DFT results

hydroxylated α-cristobalite SiO2(101) (single silanols, 4.9 OH/nm²), band of the Si-O stretch of OH bonded to Si (the higher in wavenumber of 2 such; one mode per cell) at the reacting site before the step Al-O-H* + Hf(NMe2)4 → Al-O-Hf(NMe2)3* + HNMe2 (earlier: AlMe3 monomer binds at O-H and loses Me as CH4, then H2O replaces the grafted group's Me with OH, releasing CH4 (twice)), cell area 1.6 nm² | PBEsol (remark: such values missed their lab check in r2SCAN+rVV10) | ω_harm 956 1/cm
pristine (001) facet of m-HfO2, surface Hf atom (bonded to 6 O, and to C of the adsorbate; 0.8 Å below the adsorbate-free surface's top heavy atom) beside reacted AlEt3 (split into C4H10Al (on Hf and O) and C2H5 (on Hf)), surface coverage 0.95 nm⁻² | PBEsol ΔSCF on r2SCAN+rVV10 geometries (remark: its lab check passed, but had no case like this; the surface is metastable, as it has a lower form; its calibration, in a metal, may not carry over; other products may be lower; less sure for a transition metal in a compound) | Hf 4f7/2 core ionization energy (relative to the vacuum level of the surface with no adsorbate, calibrated using one experimental peak) 21.77 eV
orthorhombic Hf0.5Zr0.5O2 between TiN(111) electrodes with 5.6 more O per nm², Hf atom (bonded to 1 H at 1.99 Å and 6 O at 2.04 to 2.39 Å; bonded to the added H; 2.7 Å into the orthorhombic Hf0.5Zr0.5O2 from the electrode's outer plane that the polarization points towards) at H on O's site (1.9 Å into the orthorhombic Hf0.5Zr0.5O2 from the electrode's outer plane that the polarization points towards) in a stack | r²SCAN (remark: one small model of the interface; the oxide has a head-to-head domain wall) | net atomic charge of Hf from Bader analysis of the ground state 2.19 e | screening charge (electrons gained) on the core-hole atom in bands within roughly 1 eV of EF 0.57
a-InGaZnO (In:Ga:Zn = 2:3:1), O atom (bonded to 1 In and 2 Ga; 3.10 Å from the defect) at interstitial H (charge -1; as a hydroxyl; nearest metals In at 2.3 Å, Ga at 2.5 Å, Ga at 2.6 Å, Ga at 2.7 Å and Zn at 3.0 Å) | LAK on r2SCAN geometries (remark: such values missed their lab check; a learned potential made the glass; metals trap two of the electrons, and in HSE06 such forms are almost never as stable as charge +1; includes a lasting rearrangement of the glass) | ¹⁷O NMR quadrupolar coupling parameter C_Q 5.35 MHz
(10-10)-oriented AlN with one Al–NH2 bond per surface Al and one N–H bond per surface N, etch step *Al + *NH2 + HCl(g) → *Al-Cl + NH3(g) (HCl turning NH2 into NH3; once the site has reacted with 1 HCl), 0.93 nm² surface cell | r2SCAN+rVV10 (remark: includes the relief of any strain from the step before) | slab HOMO energy vs. vacuum after reaction, with any gas-phase product removed -5.57 eV | vacuum-aligned lowest unoccupied level of the product slab, free of gaseous products -1.81 eV | change in perpendicular dipole moment per cell from the starting surface to the end of the step (positive towards the vacuum, any evolved gas removed) -0.07 e Å
cubic iridium in Fm-3m, cubic, Sb randomly substituted for Ir, 2.9 for every 100 atomic sites of the perfect crystal | PBEsol | typical Sb–Sb NN distance 4.54 Å | typical distance d(Sb–Ir) to the closest Ir atom 2.72 Å | typical Ir–Ir NN distance 2.69 Å
reaction Ni(dmap)2* → Ni(CH3N(CH3)CHCH(CH3)O)(dmap)* + H* on Ni/Si-terminated NiSi(111) precovered with 7.8 Ni per nm², 1.54 nm² cell, dmap: 1-dimethylamino-2-propoxide | rev-vdW-DF2 (remark: this method missed its lab check on clean surfaces' barriers) | forward activation barrier from the adsorbed reactant 1.58 eV | ETS relative to the gas-phase reactant -1.67 eV
Si2Cl6 adsorbed on Si-terminated tetragonal MoSi2(112) precovered with 4.8 I per nm², 1.24 nm² cell | rev-vdW-DF2 | Bader charge on the adsorbate (net) -0.03 e | ΔΦ_ads 0.01 eV | highest-frequency harmonic mode of the adsorbate 593 1/cm